Calculated properties

crystal, case, method, remark, ε(+4/+3) above the valence band of orthorhombic-phase Hf0.5Zr0.5O2 [eV]
O vacancy with added N near the interface of orthorhombic Hf0.5Zr0.5O2(100) on amorphous SiO2, 0.7 Å into the orthorhombic Hf0.5Zr0.5O2 from interface 1, HSE06 hybrid DFT, one site in one model; includes a wider rearrangement of the stack; its depth differs with its charge; this method missed its lab check, 2.11